Simulation summary

crystal & space group & case & functional & remark & result \\
\hline
a-Al2O3 (7.2 OH/nm²) & - & Mo(CO)6 adsorbed on a full inhibitor layer of iodoethane (bound by EtI + H* → C2H5* + HI; 4.5 per nm²), supercell area of 1.11 nm² & HSE06-D3(BJ)//r²SCAN+rVV10 & not checked against measurements; one patch of a glass that a learned potential made; the slab has a lower form & molecular adsorption energy, E(surface + molecule) − E(surface) − E(molecule) -0.66 eV \\
clean (0001) surface of β-Si3N4 & - & surface Si atom (bonded to 3 N, and to Cl of the adsorbate; 0.2 Å below the adsorbate-free surface's top heavy atom) beside reacted SiCl4 (split into Cl3Si (on N and Si) and Cl (on Si)), areal coverage of 0.67 per square nanometer & HSE06 ΔSCF on r²SCAN+rVV10 geometries & its lab check passed, but had no case like this; the surface is metastable, as it has a lower form; other products may be lower & Si 2p3/2 BE (vs. E_vac of the adsorbate-free surface, one-point calibration to experiment) 108.04 eV; XPS chemical shift of Si 2p3/2 from the substrate component 1.23 eV \\
amorphous HfO2 with 6.7 OH per nm² & - & H2O adsorbed on a full inhibitor layer of 3-hexyne (bound by hexyne + H* → C6H11*; 2.5 per nm²), 1.19 nm² cell & transition-state theory on r²SCAN+rVV10 & this method missed its lab check on layers' densities and losses; one patch of a glass that a learned potential made & Ea(molecular desorption, 250 °C) in the Arrhenius rate law 0.93 eV; log10 of the prefactor of molecular desorption in s⁻¹ at 250 °C 16.6; log10[k_des,mol (s⁻¹)] at 150 °C 5.5; log10[k_des,mol (s⁻¹)] at 250 °C 7.6; log10[k_des,mol (s⁻¹)] at 350 °C 9.0; log10[k_des,mol (s⁻¹)] at 450 °C 10.0 \\
Ta diffusion in bulk hcp Ru & - & - & DFT (r2SCAN) & this method missed its lab check & migration energy of the substitutional tantalum–ruthenium vacancy complex 2.37 eV \\
non-crystalline In–Ga–Zn oxide with [In]:[Ga]:[Zn] = 10:1:1 & - & O atom (bonded to 4 In at 2.15 to 2.29 Å), defect-free, melt-quenched sample 1 & LAK on r²SCAN geometries & such values missed their lab check; a learned potential made the glass & ¹⁷O NMR quadrupolar coupling parameter C_Q 1.14 MHz \\
isolated Ir adatom at an Cu-alloyed B-type step edge on Ir(111) (Cu in alternate edge sites) & - & - & r²SCAN+rVV10 & this method missed its lab check on metal adatoms; the program warned about an electronic state; the added element's arrangement is assumed; one such structure, met by chance & free-atom-referenced adsorption energy once the atom has entered or restructured the surface -7.526 eV \\
amorphous In-Ga-Zn oxide (In:Ga:Zn = 1:3:2) & - & O atom (bonded to 1 In, 2 Ga and 1 Zn; 2.80 Å from the defect) at an O vacancy holding two H (charge +2; as one H on metal and a hydroxyl; the missing O was bonded to 1 Ga and 3 Zn; nearest metals Ga at 1.7 Å, Zn at 2.1 Å, Zn at 2.2 Å, Zn at 2.7 Å and Ga at 3.0 Å) & LAK on r²SCAN geometries & such values missed their lab check; a learned potential made the glass; includes a lasting rearrangement of the glass & ¹⁷O NMR quadrupolar coupling parameter C_Q 2.36 MHz \\
diamond cubic Si & Fd-3m & interstitial Cl, charge +1, no free-carrier scattering, 1e20 defects/cm³ & PBEsol (partly with r²SCAN force constants) + T-matrix and Boltzmann transport & the same calculation in r2SCAN missed its lab check on dopants that give free carriers; from a small supercell, whose images affect the defect strongly; rough, as an atom is too loosely held to be harmonic & decrease in the lattice contribution to the thermal conductivity at 300 K 41 %; defect-induced thermal resistivity at 300 K 5.2 m K/kW \\
reaction Hf(SH)3(g) + e⁻ → Hf(SH)2⁺(g) + SH(g) + 2e⁻ & - & - & B2GP-PLYP-D3(BJ)//ωB97X-D3(BJ) & not checked against measurements & thermochemical onset at 0 K 10.94 eV \\
bare C54-TiSi2(001) & - & tricarbonyl(trimethylenemethane)ruthenium adsorbed on a full inhibitor layer of butanal (bound by butanal → C4H7O* + H*; 3.8 per nm²), less one molecule per cell,, 1.57 nm² cell, gas at 10 Pa & transition-state theory on rev-vdW-DF2//r²SCAN+rVV10 & not checked against measurements; the inhibitors move aside, over an unknown barrier; the slab has a lower form; with estimated vibrations & log10 of the equilibrium fractional coverage by the intact molecule at 250 °C, ignoring reactions -7.7 \\
PdTl2 & I4/mcm & r2SCAN-relaxed structure & HSE06 + Boltzmann transport with a constant mean free path & not checked against measurements & orbital MR (B ⊥ I, Bλ = 100 T nm, three-axis average) 2.9 %; orbital MR (B ⊥ I, Bλ = 1000 T nm, three-axis average) 87 %; ordinary (orbital) longitudinal magnetoresistance averaged over three axes at a field–mean-free-path product of 100 T nm 1.4 %; ordinary (orbital) longitudinal magnetoresistance averaged over three axes at a field–mean-free-path product of 1000 T nm 28 % \\
a free-standing (100) film of 8 cation layers cut from rock salt (Fm-3m) MgO & - & 2×2 cell, with 4 HF taken up on each face per 35 Å² cell & one-shot HSE06 on r²SCAN+rVV10 orbitals and geometries & not checked against measurements; it may have no barrier to the lower form; sensitive to the arrangement of H; only metastable; the k-mesh can miss a band edge & electron affinity from the bulk band edge for the surface with the higher vacuum level 2.90 eV; electron affinity from the bulk CBM at the surface with the lower vacuum level 0.53 eV \\
non-crystalline Hf2Si2O5N2 & - & reaction Hf-N + HF → Hf-F + H-N of one molecule with one Hf-N bond, a 2 Å bond chosen as representative, with 5 O and 1 N on the attacked Hf and 2 Si and 1 Hf on the leaving N, whose other bonds make 100° and 139° with it & r²SCAN on r²SCAN+rVV10 geometries & the same calculation in r2SCAN+rVV10 missed its lab check on reaction energies; a learned potential made the glass; other bonds change too; the search is unsure in glasses with a metal; the molecule splits at another bond first; the attacked bond doesn't fully break & product-state energy with the free molecule plus empty glass as the zero of energy (negative = more stable) -0.48 eV \\
amorphous Si2N2O (1.7 NH2/nm², 3.4 OH/nm², 3.4 NH/nm²) & - & tricarbonyl(trimethylenemethane)ruthenium adsorbed, supercell area of 1.18 nm² & ωB97M-V//r²SCAN+rVV10 & not checked against measurements; one patch of a glass that a learned potential made; the slab has a lower form & molecular adsorption energy, E(surface + molecule) − E(surface) − E(molecule) -0.78 eV \\
gas-phase ion-pair formation e⁻ + HfCl(NMe2)3 → HfCl(NMe2)2⁺ + NMe2⁻ + e⁻ & - & - & ωB97M-V//ωB97X-D3(BJ) & not checked against measurements & thermochemical onset at 0 K 9.73 eV \\
β-SiC & - & Zr_C, relaxed off-site Zr, interstitial–vacancy-like configuration, defect charge +2 & DFT (r2SCAN) & - & on-site spring constant k_min of zirconium in the most compliant direction 25.3 eV/Å²; on-site force constant of Zr along the intermediate principal axis 37.3 eV/Å²; maximum principal value of the onsite force-constant tensor Φii of the zirconium atom 37.3 eV/Å² \\
3C-SiC:In (F-43m, 0.926% of Si sites, [In] = 4.5×10²⁰ cm⁻³) & - & neutral dopants in a periodic supercell, undoped r2SCAN lattice parameters, without SOC & TASK on r²SCAN geometries & not checked against measurements; its carriers are neither clearly free nor bound & total magnetic moment per dopant 0.15 Bohr magnetons; In local moment 0.01 Bohr magnetons; magnetic moment on the neighbours of In 0.03 Bohr magnetons \\
I atom elimination from CH2I upon gas-phase electron capture to leave the CH2⁻ anion & - & - & CCSD(T)//ωB97X-D3(BJ) & not checked against measurements & thermochemical onset at 0 K 2.11 eV \\
non-crystalline In–Ga–Zn oxide with [In]:[Ga]:[Zn] = 3:1:1 & - & O atom (bonded to 3 In and 1 Ga; to 3 In and 1 Zn without the defect; 2.04 Å from the defect) at an O vacancy holding one H (charge +1; as H on metal; the missing O was bonded to 2 In and 1 Ga; nearest metals Ga at 1.6 Å, In at 2.2 Å, In at 2.6 Å, In at 3.2 Å and In at 3.6 Å) & HSE06 on r²SCAN geometries & such values missed their lab check; a learned potential made the glass & ¹⁷O NMR quadrupolar coupling parameter C_Q -3.58 MHz \\
Si-Si scission by F⁻(aq) (Si model cluster: SiH2(OH)-SiH2OH) & - & 1 M etchant, 3 more waters treated explicitly, associative channel & PBE0-D3(BJ)/SMD//B3LYP-D4 & this method missed its lab check; the change with temperature is unreliable & log10 of the Eyring rate constant per bond (s⁻¹) at 80 °C and 1 M etchant 1.2 \\
clean Mo(110) & - & C atom (in CH3; bonded to 3 H, and to 3 Mo of the surface) of reacted SiMe2(NMe2)2 (split into C5H15N2Si (on Mo) and CH3 (on Mo)), areal coverage of 0.89 per square nanometer & PBEsol ΔSCF on r²SCAN+rVV10 geometries & its lab check passed, but had no case like this; other products may be lower & BE(C 1s) relative to the Fermi edge with single-line experimental calibration 284.39 eV \\
pair of neutral Mg and Bi atoms in vacuum & - & lowest state identified, atoms colliding head-on, vs. initial relative kinetic energy & scalar-relativistic MP2 & not checked against measurements & minimum approach distance at an energy of 300 eV 0.818 Å; minimum approach distance at an energy of 1000 eV 0.571 Å; minimum approach distance at an energy of 3000 eV 0.3941 Å \\
near-interfacial oxygen vacancy in the Al2O3/Si(001) system & - & d = 4.3 Å into a-Al2O3 from interface #1, Si(001) (upper face)/Al2O3, site CN = 3 (to Al) & TASK & one site in one model; includes a wider rearrangement of the stack; not converged with the cell's size; an unsure charge correction; a lower structure may be missing; the same calculation in HSE06 missed its lab check & effective correlation energy U_eff at charge state +1 -1.04 eV \\
bare NiSi(010) surface, indexed in Pnma with b as the shortest axis & - & reaction MoOCl4 → MoOCl3* + Cl*, A = 1.13 nm², P = 10 Pa & transition-state theory on r²SCAN+rVV10 & this method missed its lab check on sticking probabilities; a structure isn't fully relaxed; the path was followed in a higher electronic state; the slab has a lower form & activation energy for reaction out of the adsorbed state from the Arrhenius equation at 250 °C 0.36 eV; log10 of the first-order pre-exponential factor for reaction of the adsorbed species in s⁻¹ at 250 °C 12.2; log10(k/s⁻¹) from the adsorbed state at 250 °C 8.7; log10 of the backward rate constant (s⁻¹) at 250 °C 6.4; log₁₀ of the forward reaction rate per surface site (s⁻¹) at 250 °C, back reaction ignored 4.2 \\